Calculated properties

SiTe2 (silicon ditelluride) in I4/mcm, tetragonal, at 4.5 GPa by WC → density of states N(E) averaged over approximately E_F ± 0.2 eV 0.540 states/eV per atom